First-principles data

| Formula | Space group | Functional | Result |
|---|---|---|---|
| KNaMnO2 | Cccm | r2SCAN+U | C11 106 GPa; C12 27.7 GPa; C13 48.5 GPa; C22 69.9 GPa; C23 50.0 GPa; C33 113 GPa |
| CaBi(BO3)2 | R-3 | r2SCAN | C15 -4.3 GPa |
| BaAg2GaSn | Imm2 | r2SCAN | C44 20.7 GPa; C55 29.2 GPa; C66 14.1 GPa |
| SrSnF6 | R-3 | r2SCAN | C11 14.2 GPa; C12 -10.1 GPa; C13 3.9 GPa; C33 20.6 GPa; C44 14.0 GPa; C14 -8.2 GPa |
| Ca3Ag2Zn | Cmmm | r2SCAN | C11 59.4 GPa; C12 29.6 GPa; C13 29.9 GPa; C22 59.3 GPa; C23 29.9 GPa; C33 57.1 GPa |
| C18H28MnN6O2S2 | P-1 | r2SCAN+rVV10 | C44 10.1 GPa; C55 7.7 GPa; C66 2.5 GPa; C14 2.4 GPa; C15 -0.4 GPa; C16 -2.1 GPa |
| MnV2O6 | C2/m | r2SCAN+U | C46 0.6 GPa |
| Li2ZnSiO4 | Pmn21 | r2SCAN | C44 45.6 GPa; C55 50.2 GPa; C66 45.2 GPa |